## RbCeScCl6 (C2/c)
r2SCAN+U results
site-projected magnetic moment of Ce: 1.23 μ_B
site-projected magnetic moment of Sc: 0.44 μ_B

## Rh4IrPt3 (C2/m)
r2SCAN meta-GGA results
E_f: -0.02 eV per atom

## Ba2GeP2 (P2_1/c)
r2SCAN+rVV10 shifted to the HSE06 gap results
computed E_onset − Eg: 0.28 eV
direct absorption onset at α = 10 μm⁻¹: 1.63 eV
absorption coefficient at 589 nm from direct transitions: 15 per μm
ideal solar cell efficiency for a 0.5 μm thick absorber with direct absorption only: 23.3 %

## tetragonal Rh2CoSb
r2SCAN meta-GGA results
main component Vzz of the EFG tensor at Rh: 3.91 ×10²¹ V/m²
EFG asymmetry parameter η at the Rh site: 0.00
main component Vzz of the EFG tensor at Co: -3.53 ×10²¹ V/m²
EFG asymmetry parameter η at the Co site: 0.00
Co NQCC (absolute value): 35.9 MHz
highest Co NQR frequency: 7.69 MHz

## YPd6P4 (P-6m2)
r2SCAN meta-GGA results
Y 4d projected DOS at the Fermi level (states/eV per Y atom): 0.30
Pd 4d projected DOS at the Fermi level (states/eV per Pd atom): 0.27
P 3p projected DOS at the Fermi level (states/eV per P atom): 0.36

## TiPt2Zn2 (C2/m)
r2SCAN meta-GGA results
Bader volume averaged over Ti sites: 9.5 Å³
Bader volume averaged over Pt sites: 19.9 Å³
Bader volume averaged over Zn sites: 11.9 Å³

## Sc3CrAl3Si2 (P-62m)
r2SCAN meta-GGA results
Sc 3d electron count per atom (filled states): 1.9
DOS-weighted average of E − EF over occupied Sc 3d states: -2.21 eV
Cr 3d electron count per atom (filled states): 5.2
DOS-weighted average of E − EF over occupied Cr 3d states: -2.17 eV
Al 3p electron count per atom (filled states): 2.4
DOS-weighted average of E − EF over occupied Al 3p states: -3.65 eV

## PuMnGe (P63/mmc)
r2SCAN meta-GGA results
resistivity × MFP, worst axis: 41.6 ×10⁻¹⁶ Ω m²
transport spin polarisation: -89 %